DFT (PBEsol) predicts that a neutral vacancy on the copper sublattice in CaCu$_2$P$_2$ [I4/mmm] (calculated in a cell of 25 atoms) has a DOS within ~0.4 eV of E$_F$ of 0.239 states/eV per atom.
r2SCAN+SOC gives the (100) surface plane of V$_3$Ru$_5$ [Pbam] (thickness t = 13.0 Å) an E$_{vac}$ − E$_F$ of 4.16 eV.
vdW-DF3-opt1 gives germanium incorporated on the aluminum sublattice in HfCu$_2$Al [P6$_3$/mmc] (substitution level 1/8) (remark: doubtful: it includes the strain energy of another functional's geometry) a substitution energy E$_{sub}$ of 0.21 eV.
DFT (PBEsol) predicts that the (001) surface plane of NiSbO$_2$ [C222$_1$] (thickness t = 9.8 Å) has a DOS within ~0.2 eV of E$_F$ of 0.473 states/eV per atom, a spin polarisation near the Fermi level of -61.65 % and a highest spin magnetic moment among all atomic sites of 1.016 μ_B.